DFT results

ωB97X-D3(BJ) run on gaseous SnH3Br, name: bromotrihydridotin finished: Sn(center)–H(ligand) distance = 1.694 Å, d(Sn–Br) = 2.464 Å, smallest Br–Sn–H bond angle = 106 deg, ∠(Br–Sn–H)_max = 107 deg, H-Sn-H bond angle = 112 deg
r2SCAN with HSE06 band edges run on α-AlF3 in R-3c, interstitial Mg, with the pure elements as reservoirs (remark: a lower state may be missing; an unsure finite-size correction; not checked against measurements) finished: energy of defect formation with the Fermi level at the gap centre = -1.75 eV, ground-state defect charge for EF − EV = Eg/2 = 2 e
harmonic transition-state theory on rev-vdW-DF2 run on the reaction Nb(CH3)2Cl* → Nb(CH3)2* + Cl* on Si-terminated NbSi2(10-12) (remark: this method missed its lab check on barriers; a bond is so stretched that an adsorbate may be little more than its pieces) finished: log10(k_rev/s⁻¹) at 300 °C, per site at unit coverages = 8.5
rev-vdW-DF2 run on CH3OH* → CH3O* + H* on Al/Ni-terminated NiAl(110) (remark: this method missed its lab check) finished: ETS − EIS, with the adsorbed reactant as initial state = 0.53 eV, TS energy vs. gas-phase reactant = -0.18 eV